Calculated properties

HSE06 (relaxed in HSE06) run on N_O defect in melt-quenched amorphous InGaZnO4 (quench rate: 270 K/ps), host O site with Ga/Zn/Zn/In neighbours originally at 1.87/2.03/2.05/2.26 Å (remark: a learned potential made the glass; not checked against measurements, and a related check on crystals missed; one site in one model) finished: effective correlation energy U_eff = -1.00 eV
r2SCAN+rVV10 run on pristine monoclinic HfO2(-111), top Hf atom (originally bonded to 6 O) carrying 1 SCH3 (the surface has 1 H on its O atoms), simulation cell with a 1.31 nm² cross-section parallel to the surface finished: q_Bader(Hf) = 2.70 e, sum of the Bader charges of the ligands = -0.60 e, Δz(Hf), outward positive = 0.04 Å, shortest Hf-surface bond distance, d_min = 2.09 Å, number of bonds still linking the Hf atom to the surface = 6
r2SCAN + T-matrix and Boltzmann transport run on diamond cubic elemental silicon, H_Si center, relaxed off-site H, interstitial–vacancy-like configuration, defect charge +1, excluding scattering by free electrons and holes (remark: this method missed its lab check on dopants that give free carriers; rough, as it's largely extrapolated to long waves; rough, as an atom is too loosely held to be harmonic) finished: lattice thermal conductivity at 300 K for a defect concentration of 1 × 10²¹ cm⁻³ = 13.8 W/(m·K)
transition-state theory on optB88-vdW//r2SCAN+rVV10 run on a-Si3N4 with an areal density of 4.3 per nm² for NH2 and 4.3 per nm² for NH, reaction N-H* + SiH3(NSi2H6) → N-SiH3* + disilazane, cell footprint 1.16 nm², gas pressure set to 10 Pa (remark: r2SCAN+rVV10 missed its lab check on sticking probabilities; its edge-sharing tetrahedra may be unusually reactive; one patch of a glass that a learned potential made; the slab has a lower form; with estimated vibrations) finished: log10(net TOF / s⁻¹) at 150 °C, without competing reactions = -4.0, log10(net TOF / s⁻¹) at 250 °C, without competing reactions = -3.5, log10(net TOF / s⁻¹) at 350 °C, without competing reactions = -3.1, log10(net TOF / s⁻¹) at 450 °C, without competing reactions = -2.8
DD-PBE0 on HSE06 geometries run on alpha-quartz silicon(IV) oxide, Al_Si–B_Si pair, charge -1, spin 1/2, about C1 symmetry, nucleus: O with 1 B at 1.53 Å and 1 Al at 1.84 Å, with the most spin (remark: HSE06, which gave the structure, may spread the hole too far) finished: isotropic hyperfine interaction with the oxygen-17 nucleus = -67.4 MHz, ¹⁷O anisotropic hfi parameter (A∥ − a)/2 = -136 MHz, quadrupolar coupling constant χ of oxygen-17 = -14.9 MHz, atomic spin population (Voronoi partitioning) = 0.912 electrons
ωB97M(2) with measured sublimation enthalpies run on the reaction Ru(tmm)(CO)3(g) + 4 NH3(g) → Ru(s) + 4 HCN(g) + 3 CO(g) + 7 H2(g), tmm: trimethylenemethane (remark: the same calculation in ωB97M-V missed its lab check) finished: reaction enthalpy ΔH at T = 298 K = 8.58 eV
binary-encounter-Bethe (BEB) theory on Hartree-Fock orbitals with an ωB97M-V threshold run on gaseous SiCpF3, name: (cyclopentadienyl)trifluorosilane (remark: not checked against measurements) finished: Maxwellian-averaged ionization rate coefficient at an electron temperature of 2 eV = 3.2e-16 m³/s, Maxwellian-averaged ionization rate coefficient at an electron temperature of 3 eV = 2.3e-15 m³/s, Maxwellian-averaged ionization rate coefficient at an electron temperature of 5 eV = 1.5e-14 m³/s, Maxwellian-averaged ionization rate coefficient at an electron temperature of 10 eV = 8.4e-14 m³/s
DFT (r2SCAN) run on ZrO2 + 6.25 at.% Si (cation basis), orthorhombic Pbca, antipolar, coherent with the (001) plane of the polar phase at -2% biaxial strain, in its own most stable orientation, one SQS supercell (Zr30Si2O64) (remark: not checked against measurements) finished: minimum pseudocubic lattice parameter = 4.958 Å, b_pc (a_pc ≤ b_pc ≤ c_pc) = 5.124 Å, long-axis lattice parameter of the pseudocubic cell = 5.222 Å
optB88-vdW//rev-vdW-DF2 run on HCOO adsorbed on Mo(110) precovered with 5.3 Cl per nm², 1.12 nm² cell (remark: the same calculation in rev-vdW-DF2 missed its lab check on clean surfaces; the layer rearranges into a higher form than its reference, and a lower one may exist) finished: E_form (ref. H2O(g), CH4(g), H2(g)) = 0.08 eV, weakening of adsorption relative to the clean surface (positive if weaker) = 0.34 eV
optB88-vdW//rev-vdW-DF2 run on HCHO* → HCO* + H* on N/Ti-terminated TiN(100) (remark: the same calculation in rev-vdW-DF2 missed its lab check) finished: transition-state energy relative to the adsorbed reactant = 1.30 eV, transition-state energy referenced to the vapour-phase reactant = -0.10 eV
transition-state theory on HSE06-D3(BJ)//r2SCAN+rVV10 run on OH-terminated amorphous Al2O3 (7.2 OH nm⁻²), reaction O-H* + Hf(MeCp)2Me(OMe) → O-Hf(MeCp)2(OMe)* + CH4 (Hf(MeCp)2Me(OMe) = methoxo(methyl)bis(methylcyclopentadienyl)hafnium), cell footprint 2.22 nm², gas pressure set to 10 Pa (remark: not checked against measurements; one patch of a glass that a learned potential made; the slab has a lower form) finished: k_B T² d ln k_des/dT for the gaseous product at 250 °C = 0.17 eV, base-10 logarithm of the product desorption rate constant in s⁻¹ at 250 °C = 11.9
harmonic transition-state theory on RPBE//rev-vdW-DF2 run on reaction Ir(EtCp)(chd)* → Ir(EtCp)* + chd* on Ir(111) precovered with 1.2 (EtCp) per nm², 1.61 nm² cell, chd: 1,3-cyclohexadiene (remark: may be too fast, as any rise to the separated fragments isn't counted; the reactant is unbound in this method, so this means little) finished: log10 k_fwd (s⁻¹) at 200 °C = -26.6, log10 k_fwd (s⁻¹) at 300 °C = -20.0, log10 k_fwd (s⁻¹) at 400 °C = -15.3